Simulation summary

ZrTi₂Pt₉ (space group #123) by DFT-r2SCAN => D(E_F) with spin-orbit interaction 0.17 per eV per atom, cohesive energy with SOC 6.05 eV per atom
U₂Mn₃Si₅ (space group #128) by DFT-r2SCAN => D(E_F) with spin-orbit interaction 0.82 per eV per atom
Pd₂Ag₃Au (space group #164) by DFT-r2SCAN => D(E_F) with spin-orbit interaction 0.38 per eV per atom
Mg₂PtCu₃ (space group #166) by DFT-r2SCAN => D(E_F) with spin-orbit interaction 0.25 per eV per atom, cohesive energy with SOC 3.75 eV per atom
La₄Sb₂PSe (space group #10) by r2SCAN+rVV10 => D(E_F) with spin-orbit interaction 0.29 per eV per atom
Ir₂NbAl (space group #123) by DFT-r2SCAN => D(E_F) with spin-orbit interaction 0.43 per eV per atom, cohesive energy with SOC 6.54 eV per atom
Ta₃Ir₄Zn (space group #123) by DFT-r2SCAN => D(E_F) with spin-orbit interaction 0.77 per eV per atom, cohesive energy with SOC 6.78 eV per atom
CrRhPdPt (space group #99) by DFT-r2SCAN => D(E_F) with spin-orbit interaction 0.79 per eV per atom
NiPt6Ge (space group Fmmm) by DFT-r2SCAN => D(E_F) with spin-orbit interaction 0.76 per eV per atom
Eu₆OsO₁₂ (space group #148) by DFT-r2SCAN => D(E_F) with spin-orbit interaction 0.53 per eV per atom
LaCu2Au (space group Cmcm) by DFT-r2SCAN => D(E_F) with spin-orbit interaction 0.50 per eV per atom
Rh₂HfGa (space group #123) by DFT-r2SCAN => D(E_F) with spin-orbit interaction 0.36 per eV per atom